{"formula": "zinc-blende SiGe", "sg": "F-43m", "case": "P on Ge's site next to a vacancy of Si, an ordered alloy, charge -1, spin 1, about C3v symmetry, nucleus: Ge with 4 Si at 2.40 to 2.42 Å, 4.12 Å from the atom with the most spin, mean of 6 alike", "xc": "r2SCAN on HSE06 geometries", "remark": "the ground state is unsure; the isotropic part lacks core polarization", "⁷³Ge Fermi contact hyperfine interaction [MHz]": -5.15, "⁷³Ge axial hyperfine parameter b (defined by A∥ = a + 2b) [MHz]": -0.94}
{"formula": "diamond-cubic Ge", "sg": "Fd-3m", "case": "interstitial Ge, at the measured lattice, charge +1, spin 1/2, about Cs symmetry, nucleus: Ge with 4 Ge at 2.43 to 2.50 Å, 3.63 Å from the atom with the most spin", "xc": "DD-PBE0 on HSE06 geometries", "remark": "this charge is never the stable one; the isotropic part lacks core polarization", "⁷³Ge Fermi contact hyperfine interaction [MHz]": -22.6, "⁷³Ge axial hyperfine parameter b (defined by A∥ = a + 2b) [MHz]": -3.28}